Simulation summary

formula, symmetry, system, theory, E_vac − E_F [eV]
FeCo6Al3 (10-2) surface, P2_1/m, -, DFT (r2SCAN), 4.8
ZrRh2Si2, I4/mmm, (103) surface, DFT (r2SCAN), 4.6
TaW4, R-3m, (0001) surface, DFT (r2SCAN), 4.2
Sm4Cu5P7 (101) surface, I-42m, -, r2SCAN+rVV10, 4.1
Fe4Al3Si (104) surface, P4/mmm, -, DFT (r2SCAN), 4.6
Ir2Si, Pnma, (111) surface, DFT (LDA), 5.3
ordered FeGe0.5Si0.5 (102) surface, P4/mmm, NSP calculation, DFT-PBEsol, 4.9
Y4Al2O (001) surface, I4/mmm, -, r2SCAN+rVV10, 3.1
Pd3Ge (301) surface, I4/mcm, -, RPBE, 4.4
ThRu2Si2 (105) surface, I4/mmm, -, DFT (r2SCAN), 3.6
BaTl8, I4/mmm, (11-2) surface, r2SCAN+rVV10, 3.4
Zr3C2 (100) surface, Fddd, -, DFT (r2SCAN), 3.4
Pt2PdSi (113) surface, Cmcm, -, DFT (r2SCAN), 5.1
La3N2, P-3m1, (10-12) surface, r2SCAN+rVV10, 2.6
HoZrAl4, F-43m, (100) surface, DFT (r2SCAN), 3.5
Zr3P, P42/n, (001) surface, DFT-PBEsol, 3.8
BaPd3Bi2 (11-3) surface, C2/m, -, DFT (r2SCAN), 3.8
ScReAl, Imma, (011) surface, DFT (r2SCAN), 3.5
Ca3Ni2Ge3 (010) surface, Cmcm, NSP calculation, DFT-PBEsol, 2.5
Pd4Au (013) surface, Immm, -, DFT (r2SCAN), 5.0
V5Si3, I4/mcm, (210) surface, DFT (r2SCAN), 4.3
FeCoB (101) surface, Fmmm, -, DFT (r2SCAN), 4.4
MAX-phase V2GaN (10-10) surface, -, -, DFT (r2SCAN), 3.9
NiIrO4 (11-1) surface, P2/c, -, DFT (r2SCAN), 6.2